First-principles data

Ir2Cu3Ni3 [P2/m, #10], 3:3 superlattice; PET-OMat-S (machine-learned potential); ΔE_f: 0.07 eV per atom
zinc-blende GaP [F-43m, #216]; revPBE; average electron effective mass: 0.09 m_e; vs expt.: electron mass 0.25 m_e (n-type, cyclotron mass, B along [100], pulsed-field cyclotron resonance)
TaSnS4 [P2/m, #10]; DFT-LDA; near-Fermi-level density of states (DOS, window half-width ≈ 0.4 eV): 0.321 states/eV per atom
PtAgCu2 [P4/mmm, #123]; DFT (PBE) (remark: doubtful: it includes the strain energy of another functional's geometry); ΔE_f: -0.04 eV per atom